rev-vdW-DF2//r²SCAN+rVV10 run on Cu2O(100) with 5.6 bridging OH per 100 Å² (model for the native oxide on copper), reaction MoCl5 → MoCl4* + Cl*, 1.43 nm² surface unit cell (remark: not checked against measurements; the product is barely a minimum) finished: ΔE, separated reactants → adsorbed products = -1.39 eV
ωB97M-V//ωB97X-D3(BJ) run on gas-phase dissociative electron attachment e⁻ + SiH(NEt2)2 → SiH(NEt2)⁻ + NEt2 (remark: not checked against measurements) finished: thermochemical onset at 0 K = 2.04 eV
HSE06 on r²SCAN geometries run on am-Ga2O3, O atom (neighbours Ga at 1.83 Å (which has 3 O), Ga at 1.85 Å (4 O), Ga at 1.85 Å (4 O); 3.69 Å from the defect) at an O vacancy holding one H (charge 0; as H on metal; the missing O was bonded to 3 Ga; nearest metals Ga at 1.7 Å, Ga at 1.8 Å, Ga at 2.4 Å, Ga at 3.0 Å and Ga at 3.2 Å) (remark: a learned potential made the glass; this form is never the stable one in HSE06) finished: local s spin magnetization inside the PAW sphere = 0.006 electrons, l = 1 projected spin population in the atom's PAW augmentation sphere = 0.074 electrons
HSE06 on r²SCAN geometries run on amorphous indium gallium zinc oxide with an atomic ratio of In:Ga:Zn = 1:2:1, Ga atom (bonded to 4 O; to 5 O without the defect; 2.38 Å from the defect) at an O vacancy holding two H (charge +2; as one H on metal and a hydroxyl; the missing O was bonded to 1 In, 2 Ga and 1 Zn; nearest metals Zn at 1.8 Å, In at 2.0 Å, Ga at 2.4 Å, Ga at 2.8 Å and Ga at 3.2 Å) (remark: such values missed their lab check; a learned potential made the glass; includes a lasting rearrangement of the glass) finished: ⁷¹Ga quadrupole coupling C_Q (eQV_zz/h) = 23.5 MHz
r²SCAN on r²SCAN+rVV10 geometries run on bare amorphous InGaZnO4, Si atom (bonded to 3 Cl, and to O of the surface) of intact adsorbed SiHCl3, coverage 0.86 per nm² (remark: one small patch, and a learned potential made the glass; partly dissociated, with a bond stretched by over 18%; at best metastable, as a reacted form is lower) finished: Si Bader charge (ground state) = 2.92 e, Si Bader charge (core-hole state, incl. hole charge) = 2.35 e, change in adsorbate Bader electron population from the ground state to the core-hole state (overestimates electron transfer) = 0.59
B2GP-PLYP-D3(BJ)//ωB97X-D3(BJ) run on the gas-phase dissociation Ge(SiCl3)Cl3 → GeCl3 + SiCl3 (remark: not checked against measurements) finished: energy required to break the bond at T = 0 K = 2.99 eV
CCSD(T)//ωB97X-D3(BJ) run on the gas-phase dissociative electron attachment e⁻ + BMe2(OMe) → BMe(OMe) + CH3⁻ (remark: not checked against measurements) finished: thermochemical onset at 0 K = 4.29 eV
r²SCAN+rVV10 run on Cr-substituted m-phase Hf0.5Zr0.5O2 (P21/c) with a Cr cation fraction of 6.25% and a compensating O-vacancy fraction of 1.56%, stress-free, Hf15Zr15Cr2O63 SQS supercell, one configuration (remark: not checked against measurements) finished: E − E_Pca2_1 = -35.4 meV per formula unit
RPBE//rev-vdW-DF2 run on H2 adsorbed on the MeCp-precovered Ir(111) surface (1.2 MeCp/nm²), 1.61 nm² surface supercell (remark: the same calculation in rev-vdW-DF2 missed its lab check on clean surfaces; the clean surface's cell may differ in width) finished: change in adsorption energy relative to the clean surface (positive = weaker binding) = -0.01 eV
rev-vdW-DF2 with HSE06 band edges run on Al7BN8 in Cm, interstitial Cl, an ordered alloy, with the pure elements as reservoirs (remark: a lower state may be missing; the guest may have taken a host atom's site; not checked against measurements) finished: defect formation energy with EF halfway between the VBM and CBM = 3.29 eV, defect charge state q (EF at midgap) = 1 e
HSE06 run on 4H-carborundum in P6_3mc, defect pair of the F interstitial and the F interstitial, 4H polytype, charge -1, spin 1/2, about Cs symmetry, nucleus: C with 4 Si at 1.85 to 1.89 Å, 2.65 Å from the atom with the most spin, mean of 2 alike (remark: this charge is never the stable one) finished: ¹³C isotropic hyperfine parameter a_iso = 27.7 MHz, ¹³C anisotropic hyperfine parameter b (A∥ = a + 2b) = 3.63 MHz, Voronoi spin population of the atom = 0.036 electrons, integrated s spin density inside the atomic PAW sphere = 0.004 electrons, local p-channel spin population (PAW-sphere projection) = 0.017 electrons
r2SCAN run on rutile titanium(IV) oxide in P4_2/mnm, substitutional Zn on the Ti site, charge 0, atom: O with 1 O at 1.48 Å and 3 Ti at 2.08 to 2.22 Å, 4.3 Å from the defect finished: net Bader charge on O in the ground state = -0.69 e, Bader charge difference Δq of O (defective minus pristine crystal) = 0.48 e